Simulation summary

crystal, system, functional, remark, result
bare Co(0001), "Cl atom (bonded to 3 Co of the surface; one of 2 alike) of reacted AlMeCl2 (split into CH3Al (on Co) and 2 × Cl (on Co)), coverage 1.19 per nm²", PBEsol ΔSCF on r2SCAN+rVV10 geometries, not checked against measurements; other products may be lower, "core-level Cl 2p3/2 binding-energy shift (relative to Cl bonded to Al in gaseous AlMeCl2, after adding the adsorbate-free surface's work function) -2.03 eV"
bare Cu(111) slab, "Cl atom (in BCl2; bonded to B, and to Cu of the surface) of the adsorbed product of the step BCl3 → BCl2* + Cl*, θ = 1.14 nm⁻²", PBEsol ΔSCF on r2SCAN+rVV10 geometries, not checked against measurements; the product may have lower forms, "core-level Cl 2p3/2 binding-energy shift (relative to Cl bonded to B in gaseous BCl3, after adding the adsorbate-free surface's work function) -2.84 eV"
bare Rh(111) slab, "Cl atom (bonded to Mo, and to 2 Rh of the surface; one of 2 alike) of intact adsorbed MoOCl4, θ = 1.01 nm⁻²", r2SCAN ΔSCF on r2SCAN+rVV10 geometries, "not checked against measurements; at best metastable, as a reacted form is lower", "core-level Cl 2p3/2 binding-energy shift (relative to Cl bonded to Mo in gaseous MoOCl4, after adding the adsorbate-free surface's work function) -1.82 eV; initial-state part of the Cl 2p3/2 shift (relative to Cl bonded to Mo in gaseous MoOCl4, after adding the adsorbate-free surface's work function) 0.77 eV; final-state (screening) part of the Cl 2p3/2 shift (relative to Cl bonded to Mo in gaseous MoOCl4, after adding the adsorbate-free surface's work function) -2.59 eV"
"Mo(110)-(2×1)-O (θ = 1/2, 3-fold hollow sites)", "Cl atom (in Cl4Ta; bonded to Ta; one of 2 alike) of reacted TaCl5 (split into Cl4Ta (on Mo and O) and Cl (on Mo)), θ = 0.89 nm⁻²", r2SCAN ΔSCF on r2SCAN+rVV10 geometries, not checked against measurements; other products may be lower, "core-level Cl 2p3/2 binding-energy shift (relative to Cl bonded to Ta in gaseous TaCl5, a mean over 5 such atoms, after adding the adsorbate-free surface's work function) -2.47 eV; initial-state part of the Cl 2p3/2 shift (relative to Cl bonded to Ta in gaseous TaCl5, a mean over 5 such atoms, after adding the adsorbate-free surface's work function) -0.63 eV; final-state (screening) part of the Cl 2p3/2 shift (relative to Cl bonded to Ta in gaseous TaCl5, a mean over 5 such atoms, after adding the adsorbate-free surface's work function) -1.84 eV"
pristine CoSi2(111) terminated by a complete Si–Co–Si triple layer, "Cl atom (bonded to Ta; Cl-Ta 2.28 Å; one of 2 alike) of intact adsorbed TaCl5, θ = 0.91 nm⁻²", PBEsol ΔSCF on r2SCAN+rVV10 geometries, "not checked against measurements; at best metastable, as a reacted form is lower", "core-level Cl 2p3/2 binding-energy shift (relative to Cl bonded to Ta in gaseous TaCl5, a mean over 5 such atoms, after adding the adsorbate-free surface's work function) -2.25 eV"
bare β-Si3N4(10-10), "Cl atom (bonded to B) of intact adsorbed BCl3, coverage 0.76 per nm²", r2SCAN ΔSCF on r2SCAN+rVV10 geometries, "not checked against measurements; at best metastable, as a reacted form is lower; a bond of the surface opens", core-level Cl 2p3/2 binding-energy shift (relative to Cl bonded to B in gaseous BCl3) -0.51 eV; initial-state part of the Cl 2p3/2 shift (relative to Cl bonded to B in gaseous BCl3) 0.67 eV; final-state (screening) part of the Cl 2p3/2 shift (relative to Cl bonded to B in gaseous BCl3) -1.18 eV
clean (100) facet of the cubic polymorph of TaN (distorted structure), "Cl atom (bonded to Si, and to Ta of the surface; one of 3 alike) of intact adsorbed SiHCl3, θ = 0.65 nm⁻²", PBEsol ΔSCF on r2SCAN+rVV10 geometries, "not checked against measurements; the thin slab distorts; the surface is metastable, as it has a lower form; partly dissociated, with a bond stretched by over 18%; the slab is probably too thin, so it may be 0.4 eV off; at best metastable, as a reacted form is lower", "core-level Cl 2p3/2 binding-energy shift (relative to Cl bonded to Si in gaseous SiHCl3, after adding the adsorbate-free surface's work function) -3.78 eV"
"HfO2 (amorphous, 6.7 surface F per nm²)", "Cl atom (in ClF; bonded to F) of reacted ClF3 (split into ClF2 (on Hf) and F (on Hf)), θ = 0.84 nm⁻²", r2SCAN ΔSCF on r2SCAN+rVV10 geometries, "not checked against measurements; one small patch, and a learned potential made the glass; the surface is metastable, as it has a lower form; other products may be lower; less sure, as electrons probably drifted into a level that the hole pulls down", core-level Cl 2p3/2 binding-energy shift (relative to Cl bonded to 3 F in gaseous ClF3) -6.53 eV; final-state (screening) part of the Cl 2p3/2 shift (relative to Cl bonded to 3 F in gaseous ClF3) -1.94 eV
bare hexagonal La2O3(0001), "Cl atom (in ClH2Si; bonded to Si, and to La of the surface) of reacted SiH2Cl2 (split into ClH2Si (on La and O) and Cl (on La)), coverage 0.83 per nm²", r2SCAN ΔSCF on r2SCAN+rVV10 geometries, "not checked against measurements; other products may be lower; a little less sure, as it converged slowly", core-level Cl 2p3/2 binding-energy shift (relative to Cl bonded to Si in gaseous SiH2Cl2) -2.10 eV; final-state (screening) part of the Cl 2p3/2 shift (relative to Cl bonded to Si in gaseous SiH2Cl2) -1.29 eV
bare Al(111) slab, "Cl atom (bonded to Ta, and to Al of the surface; Cl-Ta 2.50 Å, Cl-surface Al 2.32 Å; one of 2 alike) of intact adsorbed TaCl5, θ = 0.91 nm⁻²", r2SCAN ΔSCF on r2SCAN+rVV10 geometries, not checked against measurements, "core-level Cl 2p3/2 binding-energy shift (relative to Cl bonded to Ta in gaseous TaCl5, a mean over 5 such atoms, after adding the adsorbate-free surface's work function) -2.85 eV; initial-state part of the Cl 2p3/2 shift (relative to Cl bonded to Ta in gaseous TaCl5, a mean over 5 such atoms, after adding the adsorbate-free surface's work function) -0.59 eV; final-state (screening) part of the Cl 2p3/2 shift (relative to Cl bonded to Ta in gaseous TaCl5, a mean over 5 such atoms, after adding the adsorbate-free surface's work function) -2.26 eV"
"hydroxylated anatase TiO2(001), with 4.7 terminal OH per nm²", "Cl atom (bonded to Hf) of intact adsorbed HfCl4, coverage 0.78 per nm²", r2SCAN ΔSCF on r2SCAN+rVV10 geometries, not checked against measurements; the real surface's full reconstruction is left out, core-level Cl 2p3/2 binding-energy shift (relative to Cl bonded to Hf in gaseous HfCl4) -1.99 eV; initial-state part of the Cl 2p3/2 shift (relative to Cl bonded to Hf in gaseous HfCl4) -0.79 eV; final-state (screening) part of the Cl 2p3/2 shift (relative to Cl bonded to Hf in gaseous HfCl4) -1.20 eV
"fluorinated wurtzite ZnO(10-10), with 11.9 F per nm²", "Cl atom (bonded to Mo, and to 2 Zn of the surface) of intact adsorbed MoO2Cl2, coverage 0.75 per nm²", r2SCAN ΔSCF on r2SCAN+rVV10 geometries, "not checked against measurements; the surface is metastable, as it has a lower form; partly dissociated, with a bond stretched by over 18%; at best metastable, as a reacted form is lower; a bond of the surface opens", core-level Cl 2p3/2 binding-energy shift (relative to Cl bonded to Mo in gaseous MoO2Cl2) -1.39 eV; initial-state part of the Cl 2p3/2 shift (relative to Cl bonded to Mo in gaseous MoO2Cl2) -0.07 eV; final-state (screening) part of the Cl 2p3/2 shift (relative to Cl bonded to Mo in gaseous MoO2Cl2) -1.32 eV
(-111)-oriented monoclinic ZrO2 after surface hydroxylation (4.5 × 10¹⁴ OH/cm² in bridging sites), "Cl atom (in BCl2; bonded to B, and to Zr of the surface; one of 2 alike) of the adsorbed product of the step O-H* + BCl3 → O-BCl2* + HCl, θ = 0.75 nm⁻²", HSE06 ΔSCF on r2SCAN+rVV10 geometries, not checked against measurements; the product may have lower forms, core-level Cl 2p3/2 binding-energy shift (relative to Cl bonded to B in gaseous BCl3) -3.23 eV
hydroxyl-terminated α-Al2O3(0001) at a bridging OH coverage of 15.3 nm⁻², "Cl atom (in ClHSi; bonded to Si; accepting an H bond from O) of the adsorbed product of the step O-H* + O-SiHCl2* → (O)2SiHCl* + HCl (earlier: SiHCl3 binds at O-H and loses Cl as HCl), θ = 0.73 nm⁻²", PBEsol ΔSCF on r2SCAN+rVV10 geometries, not checked against measurements; the product may have lower forms, core-level Cl 2p3/2 binding-energy shift (relative to Cl bonded to Si in gaseous SiHCl3) -3.50 eV
"SiO2(101) (α-cristobalite, single SiOH: 4.9 nm⁻²)", "Cl atom (in Cl2Zr; bonded to Zr; one of 2 alike) of the adsorbed product of the step O-H* + O-ZrCl3* → (O)2ZrCl2* + HCl (earlier: ZrCl4 binds at O-H and loses Cl as HCl), θ = 0.61 nm⁻²", HSE06 ΔSCF on r2SCAN+rVV10 geometries, not checked against measurements; the product may have lower forms, core-level Cl 2p3/2 binding-energy shift (relative to Cl bonded to Zr in gaseous ZrCl4) -1.00 eV
H-terminated Si(100)-(2×1) (one H per dimer atom), "Cl atom (bonded to Nb; Cl-Nb 2.33 Å; one of 4 alike) of intact adsorbed NbCl5, θ = 0.85 nm⁻²", PBEsol ΔSCF on r2SCAN+rVV10 geometries, "not checked against measurements; less sure, as electrons probably drifted into a level that the hole pulls down", "core-level Cl 2p3/2 binding-energy shift (relative to Cl bonded to Nb in gaseous NbCl5, a mean over 5 such atoms) -2.17 eV"